When Ca3PuBr8 (R-3m) is calculated with r2SCAN+rVV10, the effective mass of electrons is 0.78 m₀. When Cs2RbTiCl6 (C2/m) is calculated with r2SCAN+U+rVV10 shifted to the HSE06 gap, the calculated offset of the absorption onset above the band gap is 2.07 eV, the direct absorption onset at α = 10 μm⁻¹ is 5.03 eV, the linear absorption coefficient (direct transitions, 589 nm) is 0.00 per μm and the ideal solar cell efficiency for a 0.5 μm thick absorber with direct absorption only is 0.8 %. We ran r2SCAN + SOC on C₁₃H₁₃NOS (No. 7) and found that its hole-band spin splitting is 0.00 meV and its energy separation of the spin-split conduction bands is 0.00 meV. We ran DFT-HSE06 on BiAl2BO6 (C2/c) and found that its calculated band gap Eg is 4.67 eV. When Ba₃U₂PuS₉ (No. 12) is calculated with r2SCAN+rVV10, the dNN(U–S) is 2.60 Å, the dNN(Pu–S) is 2.64 Å and the dNN(Ba–S) is 3.11 Å. When LiPN₂ (No. 96) is calculated with DFT-r2SCAN, the effective mass of electrons is 0.67 m₀. We ran DFT-r2SCAN on Mg₆In₅Bi (No. 65) and found that its enthalpy of formation is -0.12 eV per atom. When Hf₃IrN (No. 63) is calculated with DFT-r2SCAN, the D(EF) with spin-orbit interaction is 0.36 per eV per atom and the cohesive energy Ec including the spin-orbit interaction is 7.16 eV per atom. We ran DFT-r2SCAN on Ti₂NbSb (No. 123) and found that its calculated energy gap including spin-orbit interaction is 0.00 eV. When ScTiNi4Al2 (P4/mmm) is calculated with DFT-r2SCAN, the elastic modulus c11 is 275 GPa, the elastic modulus c12 is 81.8 GPa, the elastic modulus c13 is 125 GPa, the elastic modulus c33 is 221 GPa, the elastic modulus c44 is 89.8 GPa and the elastic modulus c66 is 50.1 GPa. When the 193Ir Mössbauer spectrum of Sc₃MgIr₈ (No. 156) is calculated with DFT-r2SCAN, the ⟨δ⟩ relative to Ir metal is 1.13 mm/s. When TlAgCu₂F₈ (No. 97) is calculated with r2SCAN+U, the ΔE_hull is 5 meV/atom, the mass density is 6.41 g/cc and the heat of formation with spin-orbit effects included is -1.801 eV per atom.